First-principles data

HSE06-D3(BJ)//r²SCAN+rVV10 with a ωB97M-V cluster correction predicts that the etch step (*O)SiF3 + ClF3(g) → *OClF2 + SiF4(g) (ClF3 breaking the last Si-O back bond; once the site has reacted with 1 HF) on a-SiO2 surface at a coverage of 4.1 F nm⁻² (four-coordinate Si site, Si-F = 1.56/1.57/1.57 Å and Si-O = 1.61 Å in the initial state, 1.61 Å bond dissociates, 1.45 nm² periodic cell) (remark: r2SCAN+rVV10 missed its lab check on barriers; a lower path may exist; one patch of a glass that a learned potential made; one site of one small amorphous model; the surface is metastable, as it has a lower form) has an activation energy Ea with respect to the adsorbed reactant state of 0.62 eV, a barrier height relative to the separated reactants of 0.43 eV and an overall energy barrier (largest increase from any state to a subsequent one, including desorption) of 0.62 eV.
r2SCAN predicts that S substituting for Si at the (131) twin boundary in C54 TiSi2 (substituting for Si 1.1 Å from the boundary plane, one solute atom per 0.73 nm², with a the shortest axis and c the longest) (remark: not checked against measurements) has a solute segregation energy, referenced to a substitutional site in bulk TiSi2 (negative values favour segregation) of -0.17 eV.
PBEsol predicts that an anatase TiO2 supercell of 12 formula units with 2 Ti replaced by B and 1 O vacancy (lowest-energy configuration found, zero stress, space group P1, axes of the ideal anatase cell with a ≤ b) (remark: not checked against measurements) has a unit-cell dimension a of 3.782 Å, a b-axis lattice constant of 3.796 Å, a unit cell parameter c of 9.564 Å, a formula-unit volume of 34.31 Å3 and a maximum absolute deviation of the lattice angles α, β, γ from 90° of 1.4 degrees.
ωB97M-V//ωB97X-D3(BJ) gives the gas-phase dissociative electron attachment e⁻ + V(vinyl)Cl3 → V(vinyl)Cl2⁻ (rearranged) + Cl (remark: not checked against measurements; unsure, as CCSD(T) disagrees) a thermochemical threshold Eth(0 K) of 0.73 eV.